Simulation summary

| crystal | system | method | remark | result |
|---|---|---|---|---|
| aqueous reaction H2O + [PH(O)2(OPH(O)2)]²⁻ → [PH(O)2(OH)]⁻ + [PH(O)2(OH)]⁻ | 1 M in pure H2O, no dissociation, no explicit solvent waters | r²SCAN-D4/SMD//B3LYP-D4 | checked against only a few measurements; continuum solvation is poor at so high a charge | free-energy change ΔG from reactants to products at 25 °C -12.7 kJ/mol |
| reaction H2O + Si(OH)3(OAs(OH)2) → As(OH)3 + Si(OH)4 in aqueous solution | 1 M in pure H2O, no dissociation, no explicit solvent waters | DLPNO-CCSD(T)/CBS//B3LYP-D4 plus ωB97M-V/SMD solvation | checked against only a few measurements | free-energy change ΔG from reactants to products at 25 °C -7.4 kJ/mol |
| SiF3(OSiH3) + H2O → SiH3(OH) + SiF3(OH) (in water) | 1 M in pure H2O, no dissociation, no explicit solvent waters | ωB97M-V/SMD//B3LYP-D4 | checked against only a few measurements | free-energy change ΔG from reactants to products at 25 °C 1.5 kJ/mol; electronic energy change of the reaction 16.2 kJ/mol |
| Cl2 + Si(OH)3(SiH3) → SiCl(OH)3 + SiH3Cl (in water) | 1 M in pure H2O, no dissociation, no explicit solvent waters | LC-ωPBE-D3(BJ)/SMD//B3LYP-D4 | checked against only a few measurements | free-energy change ΔG from reactants to products at 25 °C -387.7 kJ/mol |
| reaction Si(NH2)3(OSiH3) + H3PO4 → Si(NH2)3(OP(O)(OH)2) + SiH3(OH) in aqueous solution | 1 M in pure H2O, no dissociation, no explicit solvent waters | ωB97M-V/C-PCM//B3LYP-D4 | checked against only a few measurements | free-energy change ΔG from reactants to products at 25 °C -14.1 kJ/mol |
| aqueous reaction HOOCCOOH + Zn(OH)(OIn(OH)2(H2O))(H2O)2 → In(OH)2(OC(O)(C(O)(OH)))(H2O) + Zn(OH)2(H2O)2 | 1 M in pure H2O, no dissociation, no explicit solvent waters | r²SCAN-D4/SMD//B3LYP-D4 | checked against only a few measurements | free-energy change ΔG from reactants to products at 25 °C 21.3 kJ/mol |
| aqueous reaction H2O2 + H16OSi10 (SMILES O[Si]12[SiH2][SiH]3[SiH2][SiH]([SiH2][SiH]([SiH2]3)[SiH2]1)[SiH2]2) → H2O + H16O2Si10 (SMILES O[Si]12O[SiH2][SiH]3[SiH2][SiH]([SiH2][SiH]([SiH2]3)[SiH2]1)[SiH2]2) | 1 M in pure H2O, no dissociation, no explicit solvent waters | LC-ωPBE-D3(BJ)/SMD//B3LYP-D4 | checked against only a few measurements | free-energy change ΔG from reactants to products at 25 °C -488.0 kJ/mol |
| H2O + SiH2(GeH3)2 → SiH2(OH)(GeH3) + GeH4 (in water) | 1 M in pure H2O, no dissociation, no explicit solvent waters | DLPNO-CCSD(T)/CBS//B3LYP-D4 plus ωB97M-V/SMD solvation | checked against only a few measurements | free-energy change ΔG from reactants to products at 25 °C -54.7 kJ/mol |
| H2O + GeF3(OSiH3) → SiH3(OH) + GeF3(OH) (in water) | 1 M in pure H2O, no dissociation, no explicit solvent waters | r²SCAN-D4/SMD//B3LYP-D4 | checked against only a few measurements | free-energy change ΔG from reactants to products at 25 °C -9.6 kJ/mol |
| reaction of Si(NH2)3(N(CH3)(SiH3)) with H2O in water to form SiH3(NHCH3) and Si(OH)(NH2)3 | 1 M in pure H2O, no dissociation, no explicit solvent waters | r²SCAN-D4/SMD//B3LYP-D4 | checked against only a few measurements | free-energy change ΔG from reactants to products at 25 °C -52.4 kJ/mol |
| Si(NH2)3(OSiF3) + H2O → Si(OH)(NH2)3 + SiF3(OH) (in water) | 1 M in pure H2O, no dissociation, no explicit solvent waters | PBE0-D3(BJ)/SMD//B3LYP-D4 | checked against only a few measurements | free-energy change ΔG from reactants to products at 25 °C 10.7 kJ/mol |
| formation of ScF(OH)2(H2O) and Sc(OH)3(H2O) from HF and Sc(OH)2(OSc(OH)2(H2O))(H2O) in aqueous solution | 1 M in pure H2O, no dissociation, no explicit solvent waters | DLPNO-CCSD(T)/CBS//B3LYP-D4 plus ωB97M-V/SMD solvation | checked against only a few measurements; the continuum hydrates HF too weakly | free-energy change ΔG from reactants to products at 25 °C -26.7 kJ/mol |
| H2O + SiH2(OSiH3)2 → SiH2(OH)(OSiH3) + SiH3(OH) (in water) | 1 M in pure H2O, no dissociation, no explicit solvent waters | DLPNO-CCSD(T)/CBS//B3LYP-D4 plus ωB97M-V/SMD solvation | checked against only a few measurements | free-energy change ΔG from reactants to products at 25 °C 6.2 kJ/mol |
| CH3C(O)OOH + Si2H6 → CH3COOH + SiH3(OSiH3) (in water) | 1 M in pure H2O, no dissociation, no explicit solvent waters | DLPNO-CCSD(T)/CBS//B3LYP-D4 plus ωB97M-V/SMD solvation | checked against only a few measurements | free-energy change ΔG from reactants to products at 25 °C -512.7 kJ/mol |
| HCl + SiH(OSiH3)3 → H2 + SiCl(OSiH3)3 (in water) | 1 M in pure H2O, no dissociation, no explicit solvent waters | ωB97M-V/C-PCM//B3LYP-D4 | checked against only a few measurements | free-energy change ΔG from reactants to products at 25 °C -78.4 kJ/mol |
| reaction H2O + Ti(OH)3(NHTi(OH)3) → Ti(OH)3(NH2) + Ti(OH)4 in aqueous solution | 1 M in pure H2O, no dissociation, no explicit solvent waters | ωB97M-V/C-PCM//B3LYP-D4 | checked against only a few measurements | free-energy change ΔG from reactants to products at 25 °C -82.9 kJ/mol |